compound & symmetry & system & method & remark & result \\
\hline
additional Cl atom in a-Ta$_{2}$N & - & in one cell, at the highest saddle of the easiest endless path, with nearby atoms Ta 2.37, Ta 2.37, Ta 2.37, Ta 2.38, Ta 2.63, Ta 2.78 Å away & r²SCAN & a learned potential made the glass & q$_{Bader}$(Cl) -1.08 e; approximate volume change per added Cl atom 17.2 Å3; maximum host-atom displacement d$_{max}$ (found for tantalum) 0.64 Å \\
amorphous Si3N4 with 4.3 NH2 and 4.3 NH per nm² & - & reaction toluidine → C7H8N* + H* (by N-H scission, opening one of the surface's Si-N bonds; toluidine = p-toluidine), 1.16 nm² cell & ωB97M-V//r2SCAN+rVV10 & r2SCAN+rVV10 missed its lab check on barriers; its edge-sharing tetrahedra may be unusually reactive; one patch of a glass that a learned potential made; the slab has a lower form & E$_{a}$ from the adsorbed state 1.61 eV; transition-state level, with the zero of energy at the separated reactants 0.66 eV \\
amorphous InGaZnO4 & - & O atom (neighbours Ga at 2.02 Å (which has 5 O), In at 2.08 Å (5 O), In at 2.10 Å (5 O), Zn at 2.40 Å (5 O); 2.55 Å from the defect) at an O vacancy holding one H (charge -1; as H on metal; the missing O was bonded to 1 In, 1 Ga and 1 Zn; nearest metals In at 1.6 Å, Ga at 1.7 Å, Zn at 2.5 Å, Zn at 2.7 Å and Ga at 3.7 Å) & HSE06 on r2SCAN geometries & such values missed their lab check; a learned potential made the glass; metals trap two of the electrons, and in HSE06 such forms are almost never as stable as charge +1 & ¹⁷O quadrupole coupling constant (C_Q) 4.21 MHz; quadrupolar asymmetry parameter η$_{Q}$ 0.04 \\
amorphous In-Zn mixed oxide with a molar In-to-Zn ratio of 1:3 & - & Zn atom (bonded to 3 O; to 4 O without the defect; 3.68 Å from the defect) at interstitial H (charge -1; as a hydroxyl; nearest metals Zn at 2.4 Å, In at 2.5 Å, Zn at 2.6 Å, In at 2.6 Å and Zn at 2.8 Å) & HSE06 on r2SCAN geometries & such values missed their lab check; a learned potential made the glass; metals trap two of the electrons, and in HSE06 such forms are almost never as stable as charge +1; includes a lasting rearrangement of the glass & zinc-67 quadrupolar coupling C_Q 10.5 MHz \\
zinc-blende aluminium arsenide & - & Mo incorporated on the Al sublattice (MoAl), charge state +1, 2 unpaired electrons, free-carrier scattering neglected & r2SCAN + T-matrix and Boltzmann transport & this method missed its lab check on dopants that give free carriers; the defect's scattering is probably a little low; leaves out scattering by the defect's spin or reorientation & defect concentration for a 10% reduction in lattice thermal conductivity at 300 K 4.1e+18 cm⁻³; defect concentration for a 50% reduction in lattice thermal conductivity at 300 K 5.8e+19 cm⁻³ \\
splitting of Ir(C$_{2}$H$_{5}$)F$_{5}$* into co-products IrF$_{5}$* and C$_{2}$H$_{5}$* on the (111) face of iridium & - & - & harmonic transition-state theory on optB88-vdW//rev-vdW-DF2 & the same calculation in rev-vdW-DF2 missed its lab check on barriers; only an estimate, as no saddle converged & log10(k$_{f}$/s⁻¹) at 200 °C -2.9; log10(k$_{f}$/s⁻¹) at 300 °C -0.2; log10(k$_{f}$/s⁻¹) at 400 °C 1.8; log10 k$_{b}$ (s⁻¹ per site, unit coverages) at 300 °C -2.4 \\
molybdenum & Im$\bar{3}$m, no. 229 & freestanding (100) thin film (t = 1.1 nm), 7 atomic layers thick, top surface covered by an ordered chlorine overlayer at 10.1 atoms nm⁻² & RPBE on rescaled r2SCAN geometries & - & largest local magnetic moment on any atom 0.00 μ_B \\
wurtzite AlN alloyed with Lu at 16.7% of the cation sites & - & (0001) film, -3% biaxial strain, one Al$_{40}$Lu$_{8}$N$_{48}$ SQS, single-domain & r2SCAN+rVV10 & not checked against measurements & piezoelectric coefficient e$_{33}$ 1.13 C/m2; piezoelectric coefficient e$_{31}$ -0.77 C/m2; piezoelectric coefficient e$_{15}$ -0.56 C/m2; clamped-film piezoelectric coefficient e$_{31}$,f -1.17 C/m2 \\
polar o-Hf$_{0.5}$Zr$_{0.5}$O$_{2}$ with 12.5% of the cations replaced by Lu and 3.12% of the O sites left vacant as compensation & - & 0 GPa, Hf$_{14}$Zr$_{14}$Lu$_{4}$O$_{62}$ quasirandom supercell, single configuration, single domain, 1-axis on the long axis, 3-axis on the polarization vector as defined from cubic fluorite & r2SCAN+rVV10 & - & clamped-ion component C33 of the elastic tensor 429 GPa \\
hydrogen-terminated 4H-SiC(0001) with a single Si–H bond on every outermost Si atom & - & C atom (in C3H9Si; bonded to 3 H and Si; one of 3 alike) of the adsorbed product of the step Si-H* + SiMe3(NMe2) → Si-SiMe3* + HNMe2, surface coverage 1.02 nm⁻² & r2SCAN+rVV10 & the product may have lower forms & minimum C–H bond length 1.09 Å; longest C-H bond distance 1.10 Å; internuclear distance of the carbon-silicon bond 1.88 Å; height z (z = 0 at the top heavy atom of the adsorbate-free surface) 3.4 Å \\
NbCl5 adsorbed on bare Cu(111) & - & coverage 1.14 per nm², intact & r2SCAN+rVV10 & - & surface deformation energy 0.15 eV; adsorbate deformation energy 1.76 eV; E$_{int}$ between the deformed adsorbate and surface -4.08 eV; nonlocal dispersion contribution to the adsorption energy -0.80 eV; ΔZPE of adsorption -0.01 eV; highest harmonic wavenumber of the adsorbate 382 1/cm \\
GeCl$_{4}$(ads) on clean Rh(111) & - & coverage 1.01 per nm², reacted: split into Ge (on Rh) and 4 × Cl (on Rh), 4 Ge-Cl bonds opened & rev-vdW-DF2 & - & shortest interfacial Ge-Rh bond, adsorbate Ge to substrate Rh 2.38 Å \\
elemental silicon & Fd$\bar{3}$m, no. 227 & compressive loading in the [111] direction, uniaxial stress state & r²SCAN & not checked against measurements & compressive σ$_{ideal}$ (Cauchy stress, first peak) 31.3 GPa; compressive strain (L$_{0}$ − L)/L$_{0}$ at the stress peak 20 %; ideal strength normalized by Young's modulus 0.162 \\
HBr on defective single-layer MoS$_{2}$ (unsupported), with 1 in 16 S sites of the top S layer vacant & - & non-dissociative adsorption, θ = 0.72 nm⁻² & r2SCAN+rVV10 & not checked against measurements & E$_{ads}$ (negative for stable adsorption) -0.27 eV \\
gaseous Ru(allyl)(cod) & - & name: (allyl)(1,5-cyclooctadiene)ruthenium & ωB97M-V without VV10//ωB97X-D3(BJ) & not checked against measurements & isotropic static electronic polarizability 24.2 Å3 \\
Si3N4 on the polar faces of GaN & - & N atom (bonded to 1 H at 1.02 Å and 2 Si at 1.74 to 1.75 Å; 2.1 Å from the defect's centre; 2.0 Å into the amorphous Si3N4 from the interface at the Ga face (0001) of GaN) at an N vacancy (charge +1; 3.7 Å into the amorphous Si3N4 from the interface at the Ga face (0001) of GaN) in a stack & r2SCAN ΔSCF on HSE06 geometries & atoms' shifts narrowly missed their lab check; one small model of the interface; includes a wider rearrangement of the stack; includes this model's interface dipole & N 1s binding energy shift referenced to the average in the interior of defect-free GaN 0.91 eV \\
titanium ruthenium silicide (TiRuSi) & Ima2, no. 46 & crystal structure from r2SCAN, cell edges c, a, b in order of increasing length & HSE06 & - & resistivity–mean free path product for transport along a, constant-λ approximation 23.5 ×10⁻¹⁶ Ω m²; resistivity–mean free path product for transport along b, constant-λ approximation 80.5 ×10⁻¹⁶ Ω m²; resistivity–mean free path product for transport along c, constant-λ approximation 57.9 ×10⁻¹⁶ Ω m²; resistivity × mean free path (constant MFP, based on direction-averaged conductivity) 41.5 ×10⁻¹⁶ Ω m² \\
amorphous In-Ga-Zn oxide (In:Ga:Zn = 1:3:6) & - & O atom (bonded to 1 Ga and 2 Zn; 2.89 Å from the defect) at an O vacancy holding one H (charge -1; as H on metal; the missing O was bonded to 1 Ga and 3 Zn; nearest metals Ga at 1.8 Å, Zn at 1.9 Å, Zn at 2.2 Å, Zn at 2.6 Å and Zn at 3.3 Å) & r²SCAN & such values missed their lab check; a learned potential made the glass; metals trap two of the electrons, and in HSE06 such forms are almost never as stable as charge +1 & ¹⁷O quadrupole coupling constant (C_Q) 5.61 MHz; quadrupolar asymmetry parameter η$_{Q}$ 0.18 \\
non-crystalline In–Ga–Zn oxide with [In]:[Ga]:[Zn] = 1:1:2 & - & Zn atom (bonded to 4 O; 2.31 Å from the defect) at an O vacancy holding two H (charge +2; as one H on metal and a hydroxyl; the missing O was bonded to 3 In and 1 Zn; nearest metals Zn at 1.9 Å, In at 2.0 Å, In at 2.3 Å, In at 2.9 Å and Zn at 3.7 Å) & r²SCAN & not checked against measurements; a learned potential made the glass; without the cell's charged background, about 0.2 eV higher per unit of positive charge; with the core hole its sign may differ & initial-state ΔBE(Zn 1s) vs. the Zn mean in the defect-free film 0.15 eV; initial-state Zn 1s core-level shift (CLS) from the same atom's binding energy in the pristine structure 0.03 eV \\
gaseous Mg(CF3)Cl⁺ & - & doublet, cation of: chloro(trifluoromethyl)magnesium & ωB97X-D3(BJ) & - & Mg–C interatomic distance 2.743 Å; Mg–Cl interatomic distance 2.112 Å; angle subtended at Mg by C and Cl 178 degrees \\
gas-phase protolysis Ir(EtCp)(cod) + N2H4 → Ir(NH2NH)(cod) + EtCpH & - & EtCpH: 1-ethylcyclopentadiene, cod: 1,5-cyclooctadiene & ωB97M-V//ωB97X-D3(BJ) & - & Eckart tunneling correction factor for the highest transition state at 100 °C 1; Eckart tunneling correction factor for the highest transition state at 200 °C 1; Eckart tunneling correction factor for the highest transition state at 300 °C 1; Eckart tunneling correction factor for the highest transition state at 400 °C 1 \\
a-HfO$_{2}$ with a surface OH coverage of 6.7 per nm² & - & reaction O-H* + BuCN → O-(BuCN·H)* (BuCN = pentanenitrile), 1.19 nm² periodic slab, gas held at 10 Pa & transition-state theory on r2SCAN+rVV10 & this method missed its lab check on sticking probabilities; one patch of a glass that a learned potential made & Arrhenius activation energy for reaction from the adsorbed state (250 °C) 1.24 eV; log10 of the pre-exponential factor for the reaction from the adsorbed state in s⁻¹ at 250 °C 10.6; log10 of the rate constant from the adsorbed state in s⁻¹ at 250 °C -1.4; base-10 logarithm of the reverse rate coefficient in s⁻¹ at 250 °C 0.2; log₁₀ of the forward reaction rate per surface site (s⁻¹) at 250 °C, back reaction ignored -4.4 \\
clean (0001) surface of ruthenium & - & C atom (in C14H17Ru; bonded to 2 H and C, and to 2 Ru of the surface) of the adsorbed product of the step Ru(EtCp)2 → C14H17Ru* + H* (Ru(EtCp)2 dissociates at a C-H bond of an ethyl's CH3), surface coverage 0.99 nm⁻² & r2SCAN ΔSCF on r2SCAN+rVV10 geometries & its lab check passed, but had no case like this; the product may have lower forms & C 1s core-level binding energy (CLBE, Fermi-level reference, aligned to one measured peak) 284.24 eV \\
neutral Cl atom interacting with a neutral Br atom in vacuum & - & minimum-energy electronic state among those found & scalar-relativistic r2SCAN & - & energy of the highest occupied orbital at an internuclear distance of 0.5 Å -3.32 eV; energy of the highest occupied orbital at an internuclear distance of 0.6 Å -4.37 eV; energy of the highest occupied orbital at an internuclear distance of 0.7 Å -3.64 eV; energy of the highest occupied orbital at an internuclear distance of 0.8 Å -3.89 eV; energy of the highest occupied orbital at an internuclear distance of 0.9 Å -3.97 eV; energy of the highest occupied orbital at an internuclear distance of 1 Å -4.09 eV \\
gas-phase EI fragmentation GeH$_{2}$(CF$_{3}$) + e⁻ → [GeH(CF$_{3}$)]⁺ + H + 2e⁻ & - & - & CCSD(T)//ωB97X-D3(BJ) & not checked against measurements & minimum energy thermochemically required for the reaction at 0 K 11.88 eV \\
table salt & Fm$\bar{3}$m, no. 225 & mode I cleavage on (211) & r²SCAN & this method missed its lab check; leaves out plastic flow and lattice trapping & ideally brittle (Griffith) mode I toughness, minimised over crack front orientation 0.203 MPa m^0.5; maximum Griffith mode-I fracture toughness over crack-front directions 0.207 MPa m^0.5 \\
FE KNbO$_{3}$ (tetragonal, P4mm, (001) orientation) contacted on both sides by TiC(001) electrodes shorted together & - & 16 cation planes thick, ending in NbO2 below and KO above, rock-salt TiC strained to fit the film, abrupt single-domain model, polarized away from the top interface, planes counted from the interface that the polarization points away from & r2SCAN+rVV10 & not checked against measurements; the electrode is strained by up to 8.1% & DOS(E$_{F}$) of cation plane 7 0.00044 per eV per cation; DOS(E$_{F}$) of cation plane 8 0.046 per eV per cation; DOS(E$_{F}$) of cation plane 9 0.0013 per eV per cation; DOS(E$_{F}$) of cation plane 10 0.12 per eV per cation; DOS(E$_{F}$) of cation plane 11 0.0027 per eV per cation; DOS(E$_{F}$) of cation plane 12 0.22 per eV per cation \\
In$_{2}$O$_{3}$ (amorphous) & - & O atom (bonded to 4 In; 3.13 Å from the defect) (the lower in coupling of 2 such) at an O vacancy holding two H (charge 0; as two H on metals; the missing O was bonded to 4 In; nearest metals In at 1.8 Å, In at 2.4 Å, In at 2.5 Å, In at 3.1 Å and In at 3.7 Å) & r²SCAN & such values missed their lab check; a learned potential made the glass & ¹⁷O quadrupole coupling constant (C_Q) -2.24 MHz; quadrupolar asymmetry parameter η$_{Q}$ 0.51 \\
gas-phase reaction [InBr3]2 → 2 InBr3 & - & - & a collision-limit estimate on CCSD(T)//PBE0-D3(BJ) & not checked against measurements & upper bound on log10(k∞/s⁻¹) at 200 °C 5.9; upper bound on log10(k∞/s⁻¹) at 300 °C 8.2; upper bound on log10(k∞/s⁻¹) at 400 °C 9.8 \\
strained H/GaN(0001) (ε$_{∥}$ = +1.5%, H-covered away from the active site) & - & reaction CH3* + H* → CH4(g) (recombinative desorption) at two neighbouring top atoms (Ga-CH3 and Ga-H), H coverage of 3/4 monolayer, surface supercell of 1.08 nm² & transition-state theory on r2SCAN+rVV10 & this method missed its lab check on barriers & log10 of k in 1/s for the activated step at a temperature of 700 °C 0.0; log10 of k in 1/s for the activated step at a temperature of 900 °C 2.2; log10 of k in 1/s for the activated step at a temperature of 1100 °C 3.8 \\
C$_{2}$H$_{2}$ adsorbed on the hydroxylated anatase TiO$_{2}$ (001) surface (4.7 terminal OH nm⁻²) & - & non-dissociative adsorption, θ = 0.78 nm⁻² & r2SCAN+rVV10 & the real surface's reconstruction is left out & d$_{min}$(C_ads···H_surf), nonbonded 2.20 Å; largest Δr(C–H) upon adsorption 0.007 Å; maximum change in C–C bond length upon adsorption 0.003 Å \\
Cu$_{2}$O(100) with 5.6 bridging OH/nm² (model of native copper oxide) & - & reaction O-H* + Ru(tmm)(CO)3 → O-Ru(CO)3(tmm·H)* (Ru(tmm)(CO)3 = tricarbonyl(trimethylenemethane)ruthenium) at a full inhibitor layer of aniline (bound by aniline + OH* → C6H6N* + H2O; 4.2 per nm²), less one molecule per cell,, lateral cell area: 1.43 nm² & optB88-vdW//r2SCAN+rVV10 & not checked against measurements; from a constrained structure, not a true saddle & transition-state level, with the zero of energy at the separated reactants 1.10 eV; E$_{a}$ from the adsorbed state 1.94 eV; transition-state energy difference between the inhibited and uninhibited surfaces (inhibited − uninhibited, each at its best site) 0.93 eV \\